DFT results

a-SiO2 with an OH site density of 4.1 sites/nm², reaction O-H* + SiMe2Cl2 → O-SiMe2Cl* + HCl (SiMe2Cl2 = dichlorodimethylsilane), 1.45 nm² supercell / ωB97M-V//r2SCAN+rVV10 with a CCSD(T) cluster correction (remark: not checked against measurements; one patch of a glass that a learned potential made; the reference surface relaxed to a lower form; the slab has a lower form) / energy of the adsorbed products relative to the separated reactants -0.69 eV / reaction energy between isolated reactants and isolated products -0.45 eV / E_des of the gaseous product 0.25 eV
reaction Ni(tmeda)Cl2* → Ni(CH3N(CH2)CH2CH2N(CH3)CH3)Cl2* + H* on Al/Ni-terminated NiAl(110) precovered with 6.1 Cl per nm², 1.64 nm² cell, tmeda: tetramethylethylenediamine / r2SCAN+rVV10//rev-vdW-DF2 (remark: the same calculation in rev-vdW-DF2 missed its lab check on clean surfaces' barriers; the search may have missed a lower arrangement of the layer; the barrier may be too low, as DFT didn't follow the whole path; any barrier to entering the layer is left out; may be bound too weakly, as this method favours another spin) / E_TS − E(gas-phase reactant) -0.24 eV
Al8Mo3 (space group C2/m, No. 12), off-stoichiometric, +0.2 at.% Mo, cell angle beta = 101 deg / r2SCAN + dilute-defect thermodynamics (remark: this method missed its lab check on diffusion in compounds; a lower path may exist) / effective activation energy for diffusion along b via the Mo antisite-vacancy pair at 300 °C (formation + migration) 2.14 eV / sum of effective formation and migration energies for Mo interstitial diffusion along b at 300 °C 5.12 eV
InGaZnO4 (amorphous, 6.9 surface OH per nm²), surface Zn atom (bonded to 4 O, and to Cl of the adsorbate; 3.4 Å below the adsorbate-free surface's top heavy atom) beside intact adsorbed SiCl4, adsorbate coverage of 0.86 per nm² / PBEsol ΔSCF on r2SCAN+rVV10 geometries (remark: its lab check passed, but had no case like this; one small patch, and a learned potential made the glass; the surface is metastable, as it has a lower form; at best metastable, as a reacted form is lower) / Zn 2p3/2 BE shift from the substrate signal 0.21 eV
F-transfer step from adsorbed AlHF2 to the Mo(110) surface, AlHF2* → AlHF* + F* / harmonic transition-state theory on rev-vdW-DF2 (remark: this method missed its lab check on barriers; a bond is so stretched that an adsorbate may be little more than its pieces) / log10 of the forward rate constant in s⁻¹ at 200 °C 7.1 / log10 of the forward rate constant in s⁻¹ at 300 °C 8.2 / log10 of the forward rate constant in s⁻¹ at 400 °C 8.9
H-covered Ru(0001) (θ = 1 ML, fcc sites), Cl atom (bonded to 3 Ru of the surface) of adsorbed atomic Cl, adsorbate coverage of 0.99 per nm² / PBEsol ΔSCF on r2SCAN+rVV10 geometries (remark: not checked against measurements) / Cl 2p3/2 binding energy plus the adsorbate-free surface's work function minus the 2p3/2 binding energy of Cl bonded to H in gaseous HCl -3.81 eV
CH3CO(ads) → CH3(ads) + CO(ads) on Pt(111) / optB88-vdW//rev-vdW-DF2 (remark: not checked against measurements) / ΔE_rxn (species adsorbed separately) -0.52 eV
Y(MeCp)3 adsorbed on bare Cu(111), coverage 0.67 per nm², intact / vdW-DF2 (remark: the same calculation in r2SCAN+rVV10 missed its lab check) / energy of adsorption, negative when adsorption is favorable -0.70 eV